Calculated properties

## Y2Hf3N4 (No. 164), with the lattice vectors of Sc2Hf3N4
HSEsol results
calculated band gap: 0.00 eV

## Hg2ZnTe3 (No. 71)
OFR2 results
calculated band gap: 0.00 eV

## hexagonal close-packed nickel, uniaxial strain ε = +3% along [0001]
WC results
calculated band gap: 0.00 eV
experimental value: unstrained Ni (Fm-3m): band gap 0 eV (a metal, no gap)

## AuCu2Hg (No. 119)
HSE06 results
calculated band gap: 0.00 eV